First-principles data

Formula	Symmetry	Theory	Result
monoclinic silver(II) oxide	-	GGA-PBE	smallest first-neighbour distance of silver 2.053 angstrom; largest Ag–ligand distance in the first coordination shell 2.132 angstrom
LaScCu2O4	C2/m, monoclinic	GGA-PBE	ΔEf -2.3 eV/atom